[r²SCAN+rVV10] atomic Cl adsorbed on hydroxylated MgO(111), with 13.1 bridging OH per nm², coverage 1.09 per nm² (remark: the gap nearly closes, so it's sensitive to the cell and method): E_ads,nl (nonlocal dispersion part of the adsorption energy) = -0.09 eV, zero-point energy change upon adsorption (ΔZPE) = 0.02 eV, highest adsorbate harmonic frequency = 143 cm^-1